{"compound": "KCuH3", "space_group": "No. 140", "system": "Ba incorporated on the K sublattice (Ba_K), substitution level 1/8", "method": "LDA", "remark": "doubtful: it includes the strain energy of another functional's geometry", "ΔE_sub [eV]": -1.78}
{"compound": "GeSi5", "space_group": "No. 10", "system": "As incorporated on the Ge sublattice (As_Ge), substitution level 1/4", "method": "LDA", "ΔE_sub [eV]": 0.34}
{"compound": "In2GaP3", "space_group": "No. 156", "system": "Ge incorporated on the In sublattice (Ge_In) (site 2 of 2), substitution level 1/8", "method": "LAK", "remark": "doubtful: it includes the strain energy of another functional's geometry", "ΔE_sub [eV]": 1.70}
{"compound": "Li4Zn4AsP3", "space_group": "P-43m", "system": "C substituting for As, 1 in 4", "method": "PBEsol+D3", "remark": "doubtful", "ΔE_sub [eV]": 2.75}
{"compound": "ilmenite-type MnSnO3", "space_group": "No. 148", "system": "Cr incorporated on the Sn sublattice (Cr_Sn), substitution level 1/8", "method": "PBE", "ΔE_sub [eV]": -0.81}
{"compound": "AlN", "space_group": "No. 216", "system": "C incorporated on the N sublattice (C_N), substitution level 1/27", "method": "PBEsol", "ΔE_sub [eV]": 5.07}
{"compound": "Na3AsS4", "space_group": "I-43m", "system": "Sn substituting for As, 1 in 4", "method": "PBE", "ΔE_sub [eV]": 0.45}
{"compound": "Ge2BiSb3Te8", "space_group": "P1", "system": "Li substituting for Ge (site 2 of 2), 1 in 4", "method": "r2SCAN", "remark": "doubtful: it includes the strain energy of another functional's geometry", "ΔE_sub [eV]": -1.77}
{"compound": "TaWC", "space_group": "No. 156", "system": "B incorporated on the C sublattice (B_C), substitution level 1/9", "method": "r2SCAN", "ΔE_sub [eV]": -0.06}
{"compound": "Sb2Se2Te", "space_group": "No. 166", "system": "Bi incorporated on the Te sublattice (Bi_Te), substitution level 1/7", "method": "revPBE+D3(BJ)", "remark": "doubtful: it includes the strain energy of another functional's geometry", "ΔE_sub [eV]": 0.99}
{"compound": "RbCsPtI6", "space_group": "No. 216", "system": "Sr incorporated on the Rb sublattice (Sr_Rb), substitution level 1/4", "method": "PET-MAD-S 1.6 (machine-learned potential)", "ΔE_sub [eV]": -1.57}
{"compound": "Cd3SeS2", "space_group": "No. 44", "system": "Te incorporated on the S sublattice (Te_S), substitution level 1/10", "method": "r2SCAN", "ΔE_sub [eV]": 0.68}
{"compound": "L12-ordered AgAu3", "system": "Li incorporated on the Ag sublattice (Li_Ag), substitution level 1/8", "method": "PBEsol", "ΔE_sub [eV]": -1.22}
{"compound": "Si4C3Ge", "space_group": "No. 115", "system": "P incorporated on the C sublattice (P_C) (site 2 of 2), substitution level 1/12", "method": "PBEsol", "ΔE_sub [eV]": 1.31}
{"compound": "MgZnO2", "space_group": "No. 115", "system": "N incorporated on the O sublattice (N_O), substitution level 1/16", "method": "PBE", "remark": "doubtful", "ΔE_sub [eV]": 5.26}
{"compound": "SnGeO4", "space_group": "No. 113", "system": "Bi incorporated on the Sn sublattice (Bi_Sn), substitution level 1/4", "method": "PBEsol", "ΔE_sub [eV]": 2.99}